Within r2SCAN, Rh2O3 (space group R-3c) is found to have a low-frequency dielectric constant of 16. ZnTeF6 (space group R-3) was studied in r2SCAN, where its low-frequency dielectric constant equals 12. Within r2SCAN and r2SCAN+rVV10, Ag3VS4 (space group P-43m) is found to have a low-frequency dielectric constant of 6. Cu3MgScSe4 (space group P-43m) was studied in r2SCAN, where its low-frequency dielectric constant equals 9. K2NiF4-type Ca2SiO4 (space group I4/mmm) was studied in r2SCAN, where its low-frequency dielectric constant equals 15. Measurements on GaTe (C2/m) find a static permittivity of 10.6 (in the basal plane). GaTe (space group R3m) was studied in r2SCAN and r2SCAN+rVV10, where its low-frequency dielectric constant equals 10. SeO2 (space group P42/mbc) was studied in r2SCAN and r2SCAN+rVV10, where its low-frequency dielectric constant equals 10. InSiO3 (space group P-31m) was studied in r2SCAN, where its low-frequency dielectric constant equals 8. Within r2SCAN, Cu2GeS3 (space group Cmc2_1) is found to have a low-frequency dielectric constant of 12. Within r2SCAN and r2SCAN+rVV10, ZnBr2 (space group I4_1/acd) is found to have a low-frequency dielectric constant of 5. In2ZrF6 (space group C2/m) was studied in r2SCAN and r2SCAN+rVV10 (remark: has imaginary modes), where its low-frequency dielectric constant equals 23. Sc2HfVO6 (space group R3) was studied in r2SCAN+U and HSE06, where its low-frequency dielectric constant equals 15. Within r2SCAN, La2MoO6 (space group C2/c) is found to have a low-frequency dielectric constant of 19. Within r2SCAN, KSbO3 (space group R-3) is found to have a low-frequency dielectric constant of 7. YMgCuP2 (space group P3m1) was studied in r2SCAN, where its low-frequency dielectric constant equals 21. K3AuSn4 (space group Pmmn) was studied in r2SCAN, where its low-frequency dielectric constant equals 16.